{"compound": "Zn3Al", "space_group": "P4/mmm", "system": "neutral Zn vacancy (next to 4 Al and 8 Zn), 32-atom cell, Al-rich", "method": "HSE", "remark": "doubtful: it includes the strain energy of another functional's geometry", "E_f [eV]": 0.27}
{"compound": "SnGe9Si2", "space_group": "Cm", "system": "neutral Si-on-Ge antisite (site 8 of 9), 36-atom cell, from the pure elements", "method": "LDA", "remark": "doubtful: it includes the strain energy of another functional's geometry", "E_f [eV]": 0.11}
{"compound": "Cu₇P", "space_group": "Fm3̄m, #225", "system": "neutral hydrogen in an interstitial position, 32-atom supercell, Cu-rich conditions", "method": "LDA", "remark": "doubtful: it includes the strain energy of another functional's geometry", "E_f [eV]": 0.07}
{"compound": "monoclinic BaCO₃", "system": "neutral oxygen-site vacancy (site 1 of 2), 40-atom supercell, elemental reference states", "method": "r²SCAN", "E_f [eV]": 4.89}
{"compound": "Mn₂Zr₂CGe₂", "space_group": "I4/mmm, #139", "system": "neutral carbon-site vacancy, 35-atom supercell, elemental reference states", "method": "GGA-PBEsol", "E_f [eV]": 0.74}
{"compound": "K₂SnSe₃", "space_group": "P1̄, #2", "system": "neutral tin self-interstitial, 36-atom supercell, elemental reference states", "method": "mBEEF", "remark": "doubtful: it includes the strain energy of another functional's geometry", "E_f [eV]": 1.20}
{"compound": "NaSrCuF6", "space_group": "P312", "system": "neutral Cu interstitial, 27-atom cell, from the pure elements", "method": "SevenNet-l3i5 (machine-learned potential)", "E_f [eV]": -2.19}
{"compound": "Hf₆MnZn₅", "space_group": "Immm, #71", "system": "neutral hafnium-site vacancy (next to 6 Hf, 1 Mn and 7 Zn), 24-atom supercell, elemental reference states", "method": "HSE", "remark": "doubtful: it includes the strain energy of another functional's geometry", "E_f [eV]": 2.03}
{"compound": "orthorhombic La2CoO4", "space_group": "Cmce", "system": "neutral O vacancy (6-fold site), 28-atom cell, from the pure elements", "method": "GGA-PBEsol", "E_f [eV]": 3.74}
{"compound": "Cd₅Zn₂STe₆", "space_group": "P1, #1", "system": "neutral sulfur self-interstitial, 28-atom supercell, elemental reference states", "method": "HSE", "remark": "doubtful: it includes the strain energy of another functional's geometry", "E_f [eV]": 1.07}
{"compound": "Zr2N2O", "space_group": "I4/mmm", "system": "neutral Zr interstitial, 25-atom cell, from the pure elements", "method": "SevenNet-0+D3(BJ) (machine-learned potential)", "E_f [eV]": 0.20}
{"compound": "AgIn₆Au₅Sn₃", "space_group": "P1, #1", "system": "neutral tin-site vacancy (site 2 of 3), 30-atom supercell, elemental reference states", "method": "SevenNet-0 (machine-learned potential)", "E_f [eV]": 0.34}
{"compound": "LiSr₂RuO₆", "space_group": "Fm3̄m, #225", "system": "neutral ruthenium on the lithium site, 40-atom supercell, elemental reference states", "method": "GGA-PBEsol", "E_f [eV]": 0.50}
{"compound": "Pb₃SnS₄", "space_group": "P1̄, #2", "system": "neutral sulfur on the tin site, 32-atom supercell, elemental reference states", "method": "r²SCAN", "remark": "doubtful", "E_f [eV]": 1.33}
{"compound": "CuGa₄AlO₈", "space_group": "F4̄3m, #216", "system": "neutral aluminum on the gallium site, 28-atom supercell, elemental reference states", "method": "MS-B86bl", "remark": "doubtful: it includes the strain energy of another functional's geometry", "E_f [eV]": -3.08}
{"compound": "InAl3B2P6", "space_group": "P1", "system": "neutral P vacancy (site 1 of 6), 24-atom cell, from the pure elements", "method": "PET-OMat-S (machine-learned potential)", "E_f [eV]": 3.23}